Calculated properties

[B3LYP-D4/C-PCM] Si(NHSiH3)3-NH2 in water, prior to attack on the bond marked by the dash: Si-N distance (bond to the leaving group) = 1.716 Å
[B3LYP-D4/C-PCM] first intermediate in the cleavage of the Si–N bond of the SiBN cluster model Si(OH)3-NHBH2 by HF2⁻ in water, 3 further explicit waters, etchant at 1 mol/L, associative path; at this point: adduct: Si-N distance (bond to the leaving group) = 1.766 Å, Si-F distance (new bond) = 1.755 Å, angle between the new bond and the bond to the leaving group = 89 degrees
[B3LYP-D4/C-PCM] second intermediate in the aqueous cleavage of the Si-N bond of Si(NH2)3-NHSiH3 (a cluster model of silicon nitride) by HO2⁻ (keeping its O-O bond), 3 further explicit waters, etchant at 1 mol/L, associative path; at this point: adduct: Si-N distance (bond to the leaving group) = 2.186 Å, Si-O distance (new bond) = 1.708 Å, angle between the new bond and the bond to the leaving group = 85 degrees
[B3LYP-D4/C-PCM] the third transition state in the aqueous cleavage of the Si-N bond of Si(OH)2-NH in the ring Si(OH)2NH(SiH2NH)3 (a cluster model of silicon nitride) by acid hydrolysis with H3O⁺, 3 further explicit waters, etchant at 1 mol/L, associative path; at this point: Si-N breaks: Si-N distance (bond to the leaving group) = 2.338 Å, magnitude of the imaginary frequency = 110 cm-1
[B3LYP-D4/C-PCM] the first transition state in the aqueous cleavage of the Si-N bond of Si(NH2)F2-NH2 (a cluster model of silicon nitride) by HF, 3 further explicit waters, etchant at 1 mol/L, associative path; at this point: Si-O forms and H transfer: Si-N distance (bond to the leaving group) = 1.688 Å, magnitude of the imaginary frequency = 39 cm-1, Si-O distance (forming bond) = 3.094 Å, angle between the forming bond and the bond to the leaving group = 70 degrees
[ωB97X-D3(BJ)] the gas-phase ligand exchange SiH3N(CH3)2 + Al(C2H5)3 → SiH3CH2CH3 + Al(N(CH3)2)(C2H5)2: Si-N distance (reacting bond in the first reactant) = 1.72 Å, Si-N Mayer bond order (reacting bond in the first reactant) = 1.11, Hirshfeld charge on the Si in the first reactant = 0.34 e, Al-C distance (reacting bond in the second reactant) = 1.96 Å, Al-C Mayer bond order (reacting bond in the second reactant) = 1.03, Hirshfeld charge on the Al in the second reactant = 0.57 e
[B3LYP-D4/C-PCM] TS1 of Si-N scission by NH3(aq) (silicon nitride modeled as the cluster Si(NH2)3-N(SiH3)2), 3 further explicit waters, etchant at 1 mol/L, associative path; at this point: Si-O forms and H transfer: Si-N distance (bond to the leaving group) = 1.731 Å, magnitude of the imaginary frequency = 89 cm-1, Si-O distance (forming bond) = 2.631 Å, angle between the forming bond and the bond to the leaving group = 83 degrees
[B3LYP-D4/C-PCM] third intermediate in the aqueous cleavage of the Si-N bond of SiF3-NHSiH3 (a cluster model of silicon nitride) by HF, 3 further explicit waters, etchant at 1 mol/L, associative path; at this point: adduct: Si-N distance (bond to the leaving group) = 1.955 Å, Si-O distance (new bond) = 1.878 Å, angle between the new bond and the bond to the leaving group = 88 degrees
[B3LYP-D4/C-PCM] the third transition state in the aqueous cleavage of the Si-N bond of Si(NH2)2F-NHSiH3 (a cluster model of silicon nitride) by H3PO4, 4 further explicit waters, etchant at 1 mol/L, associative path; at this point: Si-O forms: Si-N distance (bond to the leaving group) = 1.712 Å, magnitude of the imaginary frequency = 61 cm-1, Si-O distance (forming bond) = 2.860 Å, angle between the forming bond and the bond to the leaving group = 178 degrees
[B3LYP-D4/C-PCM] the second intermediate in the aqueous cleavage of the Si-N bond of Si(OH)3-NHBH2 (a cluster model of SiBN) by HF2⁻, 3 further explicit waters, etchant at 1 mol/L, associative path; at this point: adduct: Si-N distance (bond to the leaving group) = 2.025 Å, Si-F distance (new bond) = 1.700 Å, angle between the new bond and the bond to the leaving group = 179 degrees
[B3LYP-D4/C-PCM] third transition state in the aqueous cleavage of the Si-N bond of Si(NH2)3-NH2 (a cluster model of silicon nitride) by acid hydrolysis with H3O⁺, 3 further explicit waters, etchant at 1 mol/L, associative path; at this point: Si-N breaks: Si-N distance (bond to the leaving group) = 3.105 Å, magnitude of the imaginary frequency = 82 cm-1
[B3LYP-D4/C-PCM] first transition state in the aqueous cleavage of the Si-N bond of Si(NH2)2F-NHSiH3 (a cluster model of silicon nitride) by HF2⁻ with NH4⁺, 3 further explicit waters, etchant at 1 mol/L, its parts already together, associative path; at this point: Si-F forms: Si-N distance (bond to the leaving group) = 1.689 Å, magnitude of the imaginary frequency = 61 cm-1, Si-F distance (forming bond) = 2.816 Å, angle between the forming bond and the bond to the leaving group = 84 degrees
[ωB97X-D3(BJ)] reactant complex of the gas-phase ligand exchange SiH3N(CH3)2 + AlH3 → SiH4 + AlH2(N(CH3)2), in the singlet electronic state: Si-N distance (bond that the reaction breaks) = 1.79 Å, Si-N Mayer bond order (bond that the reaction breaks) = 0.89, Al-H distance (bond that the reaction breaks) = 1.61 Å, Al-H Mayer bond order (bond that the reaction breaks) = 0.93, Si-H distance (bond that the reaction forms) = 2.98 Å, Si-H Mayer bond order (bond that the reaction forms) = 0.03
[B3LYP-D4/C-PCM] first transition state in the aqueous cleavage of the Si-N bond of Si(NH2)3-NH2 (a cluster model of silicon nitride) by HF2⁻ with NH4⁺, 3 further explicit waters, etchant at 1 mol/L, its parts already together, associative path; at this point: Si-F forms: Si-N distance (bond to the leaving group) = 1.691 Å, magnitude of the imaginary frequency = 155 cm-1, Si-F distance (forming bond) = 2.378 Å, angle between the forming bond and the bond to the leaving group = 78 degrees
[B3LYP-D4/C-PCM] third intermediate in the aqueous cleavage of the Si-N bond of Si(OSiH3)2(NH2)-NHSiH3 (a cluster model of silicon oxynitride) by HF, 3 further explicit waters, etchant at 1 mol/L, associative path; at this point: adduct: Si-N distance (bond to the leaving group) = 1.968 Å, Si-F distance (new bond) = 1.715 Å, angle between the new bond and the bond to the leaving group = 89 degrees
[B3LYP-D4/C-PCM] the first transition state in the aqueous cleavage of the Si-N bond of Si(NH2)2-NH in the ring Si(NH2)2NH(SiH2NH) (a cluster model of silicon nitride) by HF with H3O⁺, 3 further explicit waters, etchant at 1 mol/L, its parts already together, associative path; at this point: Si-F forms and H transfer: Si-N distance (bond to the leaving group) = 1.745 Å, magnitude of the imaginary frequency = 163 cm-1, Si-F distance (forming bond) = 2.428 Å, angle between the forming bond and the bond to the leaving group = 82 degrees
[B3LYP-D4/C-PCM] sixth transition state in the aqueous cleavage of the Si-N bond of Si(NH2)F2-NH2 (a cluster model of silicon nitride) by F⁻, 3 further explicit waters, etchant at 1 mol/L, associative path; at this point: H transfer: Si-N distance (bond to the leaving group) = 1.992 Å, magnitude of the imaginary frequency = 855 cm-1
[B3LYP-D4/C-PCM] the second intermediate in the aqueous cleavage of the Si-N bond of Si(NH2)3-NH2 (a cluster model of silicon nitride) by HF with H3O⁺, 3 further explicit waters, etchant at 1 mol/L, its parts already together, associative path; at this point: adduct: Si-N distance (bond to the leaving group) = 1.971 Å, Si-O distance (new bond) = 1.670 Å, angle between the new bond and the bond to the leaving group = 87 degrees
[ωB97X-D3(BJ)] transition state of the gas-phase reaction Si(CH3)2(N(CH3)2)2 + Si(OH)(OSiH3)3 → Si(OH)(CH3)2(N(CH3)2) + Si(OSiH3)3(N(CH3)2), singlet path; second reactant: a molecular model of a lone silanol; surface modeled: silica: Si-N distance (forming bond) = 1.85 Å, Si-N Mayer bond order (forming bond) = 0.80
[B3LYP-D4/C-PCM] the second intermediate in the aqueous cleavage of the Si-N bond of SiF3-NH2 (a cluster model of silicon nitride) by water (helped by H3PO4), 3 further explicit waters, etchant at 1 mol/L, associative path; at this point: adduct: Si-N distance (bond to the leaving group) = 1.928 Å, Si-O distance (new bond) = 1.653 Å, angle between the new bond and the bond to the leaving group = 88 degrees
[B3LYP-D4/C-PCM] fifth intermediate in the aqueous cleavage of the Si-N bond of Si(NH2)3-NHSiH3 (a cluster model of silicon nitride) by water (helped by H2SO4), 3 further explicit waters, etchant at 1 mol/L, its parts already together, associative path; at this point: adduct: Si-N distance (bond to the leaving group) = 1.780 Å
[B3LYP-D4/C-PCM] the first intermediate in the aqueous cleavage of the Si-N bond of Si(OSiH3)(NH2)2-NHSiH3 (a cluster model of silicon oxynitride) by OH⁻, 3 further explicit waters, etchant at 1 mol/L, associative path; at this point: adduct: Si-N distance (bond to the leaving group) = 1.754 Å
[B3LYP-D4/C-PCM] the second intermediate in the aqueous cleavage of the Si-N bond of SiH2(NH2)-NHSiH3 (a cluster model of hydrogen-rich nitride or polysilazane) by acid hydrolysis with H3O⁺, 3 further explicit waters, etchant at 1 mol/L, associative path; at this point: adduct: Si-N distance (bond to the leaving group) = 1.755 Å, Si-O distance (new bond) = 1.800 Å, angle between the new bond and the bond to the leaving group = 90 degrees
[PBE0-D3(BJ)] gaseous Si(NMe2)3(OCH2CF3): Si-N distance (centre to ligand) = 1.710 Å, Si-O distance (centre to ligand) = 1.663 Å, intrinsic atomic orbital charge on the central Si = 1.56 e, Bader charge on the central Si = 3.18 e